First-principles data

PBEsol run on CrF2(001) surface (P2_1/c), 4.7 Å film finished: E_surf = 0.78 J m⁻²
PBE run on BaSrO2 (P4/mmm), Cs replacing Ba, 1 in 8 (remark: doubtful) finished: total spin moment per cell = 1 μ_B
LDA run on Bi2Te3 (R-3m), sheet, 1 layer finished: conduction band minimum below the vacuum level = 4.59 eV; vs experiment: Bi2Te3 (R-3m): electron affinity = 5.2 eV
LDA run on InP (Imm2), Sn replacing P, under -1.2% of biaxial strain in the (110) plane, 1 in 16 finished: calculated gap between the highest occupied and lowest unoccupied levels = 0.000 eV
rVV10 run on MoN (P6_3/mmc), neutral Mo vacancy (site 1 of 2), 32-atom cell, N-rich (remark: doubtful: it includes the strain energy of another functional's geometry) finished: formation energy E_f = -0.84 eV
PBEsol run on GaS, atomically thin sheet finished: calculated largest eigenvalue gap in the neighborhood of the Fermi level = 2.469 eV, calculated gap between the highest occupied and lowest unoccupied levels = 2.469 eV
LDA run on Zr2TiSi3O12 (P2) finished: average volume per atom = 15.1 A^3/atom
PBE run on Hf2InC MAX phase(10-10) surface, 14.4 Å film finished: average distance from each atom to its closest neighbor = 2.461 Å, film thickness (nucleus to nucleus) = 13.42 Å, shortest interatomic distance d_min = 2.175 Å